First-principles data

At the r2SCAN+rVV10 level, a substrate-free SnO2 film (tetragonal rutile, P42/mnm) with (110) orientation and 4 layers of cations (2×1 cell, with 4 HF taken up on each face per 43 Å² cell) (remark: not checked against measurements) shows a layer-averaged bond length for cation layer 1 (layer 1 outermost, both faces averaged) of 2.053 Å and a layer-averaged bond length for cation layer 2 (layer 1 outermost, both faces averaged) of 2.061 Å.
At the r2SCAN+rVV10 level, a T-phase (P42/nmc) HfO2 (001) film with 6 layers of metal ions and vacuum on both sides (indexed on a 3.6 × 3.6 × 5.2 Å cell, with 2 H2O taken up on each face per 25 Å² cell) (remark: not checked against measurements; the film left that phase as it relaxed, and what it became depends on the search) shows a layer-averaged bond length for cation layer 1 (layer 1 outermost, both faces averaged) of 2.116 Å, a layer-averaged bond length for cation layer 2 (layer 1 outermost, both faces averaged) of 2.106 Å and a layer-averaged bond length for cation layer 3 (layer 1 outermost, both faces averaged) of 2.108 Å.